Computed values

compound  space group  system  functional  remark  result
Cs2Al2P2O9  P-1  neutral Al vacancy, 45-atom cell  r2SCAN  -  total magnetic moment per cell 3 μB; maximum local spin moment 0.781 μB
Al8CuRhTi2  P4/mmm  silicon substitutional on aluminum (Si_Al) (next to 5 Al, 2 Rh and 2 Ti), 1 of 16 replaced  BLYP  -  DOS within ~0.4 eV of EF 0.479 states/eV per atom
CaGa2Al2  P4/nmm  (100) surface, 4.3 Å film  PET-OMat-S (machine-learned potential)  -  surface formation energy 0.71 J/m^2
SmNi2Si2  I4/mmm  -  PBEsol  -  magnetic moment per atom 1.15 Bohr magnetons per atom
Sn8Cu7Au  P2/m  neutral hydrogen interstitial (H_i), 32-atom supercell  r2SCAN  -  DOS within ~0.4 eV of EF 0.310 states/eV per atom
Hg2Cd4Se5Te  Cm  -  HSE06  -  average nearest-neighbor distance around Hg (CN = 4) 2.725 angstrom
Sc4Si2TeSe  P2/m  -  r2SCAN  -  enthalpy of mixing ΔH_mix from the R-3m end members Sc2SiTe and Sc2SiSe 17.10 meV per atom
Bi3Ti4Sb  R3  -  vdW-DF-C09  -  DOS within ~0.4 eV of EF 0.711 states/eV per atom
NiCoRu2  R-3m  -  PBEsol  -  formation enthalpy 0.17 eV atom⁻¹
LaSF  P-6m2  (11-20) surface, 12.3 Å thick layer  HSE06  -  electron affinity χ 2.93 eV
LaCrS3  Pnma  -  r2SCAN+rVV10  -  magnetic moment per atom 0.60 Bohr magnetons per atom
CuFe2Zr2  C2/c  -  r2SCAN  -  DOS within ~0.4 eV of EF 1.020 states/eV per atom
Ta4Mg2Se3S5  Pm  -  HSE06  doubtful: it includes the strain energy of another functional's geometry  enthalpy of mixing ΔH_mix from the Pnnm end members MgTa2S4 and MgTa2Se4 7.660 meV per atom
Sn2Ni4CaSr  P-6m2  gallium substitutional on tin (Ga_Sn), 1 of 8 replaced  SevenNet-l3i5 (machine-learned potential)  -  substitutional energy -0.12 eV
Ta2MnRu3  P4/mmm  -  PBEsol  -  a-axis length 3.133 angstrom; cell length c 9.049 angstrom; crystallographic density Dx 13.46 g cm⁻³; mean NN distance 2.659 angstrom; average nearest-neighbor distance around Ta (CN = 14) 2.872 angstrom
NiIr2  Pnma  -  HSE06  -  calculated bandgap energy 0.00 eV
TiZrGeSi3  C222_1  neutral zirconium vacancy (V_Zr), 36-atom supercell  vdW-DF3-opt2  -  DOS within ~0.4 eV of EF 0.444 states/eV per atom
In2SeS  P6_3mc  tin substitutional on indium (Sn_In) (site 1 of 4), 1 of 24 replaced  r2SCAN+rVV10  doubtful: the moment doesn't fit the electron count, so bands are partly filled on this k-mesh  total magnetic moment per cell 0.875 μB; maximum local spin moment 0.134 μB
La2BaO2  I4/mmm  (101) surface, 12.2 Å thick layer  r2SCAN-L  doubtful: it includes the strain energy of another functional's geometry  surface formation energy 0.56 J/m^2
La2IrPd  P4/mmm  (110) surface, 10.1 Å film  HSEsol  -  DOS within ~0.2 eV of EF 0.515 states/eV per atom
Al3CuPt4  C2/m  -  r2SCAN+SOC  -  DOS within ~0.4 eV of EF 0.228 states/eV per atom
Zn2CdSTe2  C222  neutral tellurium vacancy (V_Te), 24-atom supercell  r2SCAN  -  average outward displacement of the defect's nearest neighbors -0.152 angstrom; largest displacement magnitude among host-lattice atoms 0.829 angstrom
PbSi5Ge6  P3m1  neutral germanium vacancy (V_Ge) (site 2 of 6), 36-atom supercell  r2SCAN  -  DOS within ~0.4 eV of EF 0.168 states/eV per atom
β-GaSe  P6_3/mmc  nickel substitutional on gallium (Ni_Ga), 1 of 16 replaced  r2SCAN+D3(BJ)  -  a-axis length 3.768 angstrom; cell length c 15.81 angstrom; ⟨d⟩ from the doped site to its 4 NNs 2.318 angstrom; relative variation of the volume per atom -1.175 %